Computed values

We ran scalar-relativistic r2SCAN on an isolated pair of neutral Al and Te atoms (lowest electronic state found) and found that its energy of the next electron configuration found above the lowest (0.4 Å apart) is 0.07 eV, its energy of the next electron configuration found above the lowest (0.45 Å apart) is 0.02 eV, its energy of the next electron configuration found above the lowest (0.5 Å apart) is 0.90 eV and its energy of the next electron configuration found above the lowest (0.6 Å apart) is 0.79 eV.
We ran scalar-relativistic r2SCAN on an isolated pair of neutral Mo and Cs atoms (lowest electronic state found) and found that its energy of the next electron configuration found above the lowest (0.4 Å apart) is 0.98 eV, its energy of the next electron configuration found above the lowest (0.5 Å apart) is 0.25 eV, its energy of the next electron configuration found above the lowest (0.6 Å apart) is 0.02 eV, its energy of the next electron configuration found above the lowest (0.7 Å apart) is 0.39 eV, its energy of the next electron configuration found above the lowest (0.8 Å apart) is 0.64 eV and its energy of the next electron configuration found above the lowest (1.1 Å apart) is 0.03 eV.